First-principles data

Task: estimate the DFT-HSE06 result for the point defect $\mathrm{Se_{As}}$ (site 2 of 2) in Al$_3$NPAs (P3m1, #156) (1 in every 8 substituted).
Answer: calculated largest gap near E$_F$ 0.502 eV and calculated occupied-unoccupied gap 0.000 eV

Q: What does HSE06@PBE give for the point defect $\mathrm{As_{Sb}}$ in KMgSb (P6$_3$mc, #186) (1 in every 8 substituted)?
A: The calculated largest gap near E$_F$ is 1.148 eV and the calculated occupied-unoccupied gap is 1.148 eV.